Calculated properties

wurtzite AlN (space group P63mc), vanadium (V, which isn't a vacancy) on Al's site, charge +1, spin 1/2, about Cs symmetry / PBEsol on HSE06 geometries (remark: not a gapped ground state in this method; sensitive to the k-mesh) / total spin population on the Al atoms 0.05 electrons / total spin population on the N atoms 0.03 electrons / total spin population on the V atoms 0.92 electrons
corundum (alumina), Ga_{Al}-Zn_{Al} complex, defect charge 0, electron spin 1/2, point symmetry ~C1 / hybrid DFT (HSE06) (remark: HSE06, which gave the structure, may spread the hole too far) / total spin population on the Al atoms -0.02 electrons / total spin population on the Ga atoms 0.00 electrons / total spin population on the O atoms 0.96 electrons / total spin population on the Zn atoms 0.06 electrons